Computed values

WPt2Si3 (Pmc21) by MACE-MPA-0 (machine-learned potential) → volume 14.8 Å³ per atom
CsO4Br (I41/amd), (001) surface, 18.5 Å film by HSE06 → surface energy 0.08 J/m²
tetragonal Ir₂TaTi(1 1 0) surface (P4/mmm, no. 123), 8.2 Å slab by LDA → density of states within about 0.2 eV of the Fermi level 0.873 states/eV per atom
tetragonal TaBa₂S₂Se₂ (I4/mmm, no. 139) by r2SCAN → volume 27.3 Å³ per atom